SrAuO2 (P4/mmm) was studied in r²SCAN, where its elastic tensor component C33 equals 135.1 GPa, its elastic tensor component C44 equals 25.30 GPa, its Voigt-Reuss-Hill Poisson ratio ν_VRH equals 0.313, its vL (polycrystal) equals 4.499 km s⁻¹, its aggregate shear-wave velocity VS equals 2.349 km s⁻¹ and its Debye temperature from elastic constants equals 316.1 K.
Within LDA, CrRh3 (Pm-3m) (+2% biaxial strain in the (001) plane) is found to have an electronic DOS in a window of about ±0.2 eV centered on the Fermi energy of 0.935 states/eV per atom, a ⟨vF⟩ of 4.789 10⁵ m/s, a spin polarisation of the electronic states near the Fermi level of 39.36 %, a largest on-site spin moment of 1.430 Bohr magnetons, a magnetocrystalline anisotropy energy E_MCA (positive favors an easy axis) of -0.008 meV per atom and a K_MCA (> 0 for an easy axis) of -0.102 MJ/m³.
Within BLYP, Hf5C4N (Immm) is found to have a calculated energy band gap of 0.00 eV.
BaCuSb (P63/mmc) (+1% biaxial strain in the (10-10) plane) was studied in HSE06 (remark: doubtful: the gap is so narrow that the bands may be crossed or inverted), where its calculated minimum direct band gap equals 0.552 eV.
Within revTPSS, Hg2TeS (P4/mmm) (remark: doubtful: it includes the strain energy of another functional's geometry) is found to have an enthalpy of formation of 0.05 eV atom⁻¹.
zinc selenide (P4_2/mnm) ((100)-plane biaxial strain: -1.5%) was studied in LDA, where its calculated energy band gap equals 1.15 eV. Experiment gives unstrained ZnSe (phase not stated) a band gap of 2.82 eV (direct (Γ), extrapolated to 0 K).
Ru2BiO6 (P-31m) ((0001)-plane biaxial strain: +3%) was studied in OFR2, where its calculated energy band gap equals 0.00 eV.
InBiSe2 (Pm) was studied in HSE06 (remark: doubtful: it includes the strain energy of another functional's geometry), where its total energy with respect to the R3m configuration with 40% unlike-atom pairs equals 87.26 meV per atom.
C4H9NO4Se (Pc) was studied in r²SCAN+D3(BJ), where its me* equals 2.67 mₑ.
Within r²SCAN, LiCd2GaS4 (I-42m) is found to have a V/N of 22.7 Å³ per atom.
Within rev-vdW-DF2, HfZrSeO5 (Pm) (remark: doubtful) is found to have a hole conductivity effective mass (directional harmonic mean) of 0.615 mₑ.
Within PBEsol, Cs2SnCl3Br (I4mm) is found to have a me* of 0.24 mₑ.